First-principles data

1. tetragonal AgCuHgHfS₄ (I-4, tetragonal): PET-OMAD-S (machine-learned potential) elastic stiffness constant C44 19.69 GPa, Poisson's ratio (Hill) 0.399, polycrystalline longitudinal elastic wave velocity vl 3.721 km s⁻¹, vt (polycrystal) 1.526 km s⁻¹, ΘD (elastic) 183.6 K
2. trigonal NaInSnF₆ (P312, trigonal): PET-OMat-S (machine-learned potential) elastic stiffness constant C44 8.14 GPa, Poisson's ratio (Hill) 0.327, polycrystalline longitudinal elastic wave velocity vl 2.905 km s⁻¹, vt (polycrystal) 1.474 km s⁻¹, ΘD (elastic) 184.0 K
3. chalcopyrite AgTlTe₂: PET-OMat-S (machine-learned potential) elastic stiffness constant C44 17.45 GPa, Poisson's ratio (Hill) 0.337, polycrystalline longitudinal elastic wave velocity vl 2.735 km s⁻¹, vt (polycrystal) 1.355 km s⁻¹, ΘD (elastic) 136.7 K
4. rhombohedral Y₄Ag₂InGa (R-3m, rhombohedral): PET-OMat-S (machine-learned potential) elastic stiffness constant C44 25.20 GPa, Poisson's ratio (Hill) 0.305, polycrystalline longitudinal elastic wave velocity vl 3.956 km s⁻¹, vt (polycrystal) 2.094 km s⁻¹, ΘD (elastic) 239.3 K